formula & case & method & remark & result \\
\hline
a-InGaZnO₄ (low density, 5.53 g/cc) & O atom (bonded to 3 Ga; 3.06 Å from the defect) at an O vacancy (charge 0; the missing O was bonded to 1 In, 1 Ga and 2 Zn; nearest metals In at 1.9 Å, Zn at 2.0 Å, Zn at 2.2 Å, Ga at 2.3 Å and Zn at 3.6 Å) & LAK on r2SCAN geometries & such values missed their lab check; a learned potential made the glass & NQCC C_Q for ¹⁷O 5.01 MHz \\
amorphous In-Ga-Zn oxide (In:Ga:Zn = 4:1:1) & O atom (of a hydroxyl; neighbours In at 2.20 Å (which has 6 O), Zn at 2.23 Å (4 O), In at 2.33 Å (6 O); H at 0.974 Å; 0.97 Å from the defect) at interstitial H (charge +1; as a hydroxyl; nearest metals In at 2.6 Å, Zn at 2.6 Å, In at 2.7 Å, In at 2.8 Å and Ga at 3.2 Å) & r2SCAN & such values missed their lab check; a learned potential made the glass & NQCC C_Q for ¹⁷O -5.87 MHz; asymmetry parameter η of the electric field gradient tensor 0.20 \\